DFT results

## B<sub>2</sub>Cl<sub>3</sub>I<sub>3</sub> in P-6, P = 1.5 GPa
optPBE-vdW results
remark: without LO-TO splitting
highest Γ-point phonon frequency: 883 cm-1

## delafossite ScCuO<sub>2</sub> in R-3m, (11-20) biaxial strain, ε = +1%
optB88-vdW results
remark: without LO-TO splitting
highest Γ-point phonon frequency: 658 cm-1

## Pb3Hg2Se5 in R3m
optB88-vdW results
remark: without LO-TO splitting
highest Γ-point phonon frequency: 167 cm-1

## MgTi<sub>2</sub>Au<sub>3</sub> in P4/mmm
SevenNet-l3i5 (machine-learned potential) results
remark: doubtful: it relaxed to a cell whose proportions differ from the given one's by over 8%; without LO-TO splitting
highest Γ-point phonon frequency: 214 cm-1

## Cs<sub>2</sub>TlVSe<sub>4</sub> in I-42m, -2.25% uniaxial strain parallel to [110]
HSE06 hybrid DFT results
remark: without LO-TO splitting
highest Γ-point phonon frequency: 387 cm-1

## TiSn3Se8 in P2/m, +3.6% uniaxial strain along [100]
r2SCAN+D3(BJ) results
remark: without LO-TO splitting
highest Γ-point phonon frequency: 272 cm-1

## CdHgZn<sub>2</sub>S<sub>4</sub> in P3m1
r2SCAN meta-GGA results
remark: without LO-TO splitting
highest Γ-point phonon frequency: 338 cm-1

## Mg2ZnHg3Se3Te3 in Cm
r2SCAN meta-GGA results
remark: without LO-TO splitting
highest Γ-point phonon frequency: 237 cm-1

## Cu<sub>2</sub>VS<sub>4</sub> in P-42m, (001) biaxial strain, ε = +0.8%
HSE06+D3(BJ) results
remark: without LO-TO splitting
highest Γ-point phonon frequency: 482 cm-1

## Ba<sub>2</sub>SCl<sub>2</sub> in P-3m1
PET-OMat-S+D3(BJ) (machine-learned potential) results
remark: without LO-TO splitting
highest Γ-point phonon frequency: 189 cm-1

## Sr4NiPtCu2P4 in Imm2, -2% biaxial strain in the (001) plane
r2SCAN meta-GGA results
remark: without LO-TO splitting
highest Γ-point phonon frequency: 337 cm-1

## In<sub>3</sub>PS<sub>3</sub> in Cm
PET-OMAD-S (machine-learned potential) results
remark: without LO-TO splitting
highest Γ-point phonon frequency: 347 cm-1

## alpha-MgCl2 in R-3m, +3.6% shear strain between [1-100] and [11-20]
HSE06+D3 results
remark: without LO-TO splitting
highest Γ-point phonon frequency: 354 cm-1

## MnFe<sub>2</sub>Pd in I4/mmm
r2SCAN meta-GGA results
remark: not the ground state; without LO-TO splitting
highest Γ-point phonon frequency: 262 cm-1

## VMo<sub>2</sub>W<sub>3</sub> in P4/mmm
MACE-MPA-0 (machine-learned potential) results
remark: without LO-TO splitting
highest Γ-point phonon frequency: 292 cm-1

## Zr<sub>3</sub>Sc<sub>2</sub>Zn in P4/mmm
DFT (PBEsol) results
remark: without LO-TO splitting
highest Γ-point phonon frequency: 190 cm-1